Calculated properties

At the rev-vdW-DF2 level, solid C4H10BCl3O (SMILES CC[O+](CC)[B-](Cl)(Cl)Cl) (molecular crystal, space group Pbcn, 8 formula units per primitive cell) (remark: this method missed its lab check on differences between like compounds; this functional's sublimation energies depend on the pseudopotentials) shows a ΔE_sub (static, no vibrations) of 100.5 kJ mol⁻¹, a ΔH_subl at T = 298 K of 95.7 kJ mol⁻¹, an energy cost of breaking up the lattice into free molecules without geometry relaxation of 104.4 kJ mol⁻¹ and a conformational energy change from the in-crystal to the relaxed gas-phase geometry of -3.9 kJ mol⁻¹.
At the rev-vdW-DF2 level, solid Hf(C5H15N2Si)3Cl (C5H15N2Si has SMILES CN(C)[N-][Si](C)(C)C) (hypothetical P21/c molecular crystal with 4 formula units in the primitive cell, packing taken from the Zr analog) (remark: this method missed its lab check on differences between like compounds; this functional's sublimation energies depend on the pseudopotentials) shows a ΔE_sub (static, no vibrations) of 139.5 kJ mol⁻¹, a sublimation enthalpy at 298 K from the static energy with a −2RT correction of 134.5 kJ mol⁻¹, an energy cost of breaking up the lattice into free molecules without geometry relaxation of 147.8 kJ mol⁻¹ and a conformational energy change from the in-crystal to the relaxed gas-phase geometry of -8.3 kJ mol⁻¹.
According to PBE0-D4//rev-vdW-DF2, solid Cr(C11H14)(CO)3 (C11H14 has SMILES CC1Cc2ccccc2C1C) (molecular P212121 phase with a 4-formula-unit primitive cell) (remark: the same calculation in rev-vdW-DF2 missed its lab check on differences between like compounds) has a ΔE_sub (static, no vibrations) of 103.6 kJ mol⁻¹, a ΔH_subl at T = 298 K of 97.8 kJ mol⁻¹ and a D4 dispersion correction to the static sublimation energy of 95.0 kJ mol⁻¹.
At the r2SCAN+rVV10//rev-vdW-DF2 level, solid Os(C9H12)(acac)2 (C9H12 has SMILES C1=CC2CC=CC(C1)C2) (hypothetical P-1 molecular crystal with 2 formula units in the primitive cell, packing taken from the Ru analog) (remark: the same calculation in rev-vdW-DF2 missed its lab check on differences between like compounds) shows a ΔE_sub (static, no vibrations) of 143.1 kJ mol⁻¹ and a ΔH_subl at T = 298 K of 137.9 kJ mol⁻¹.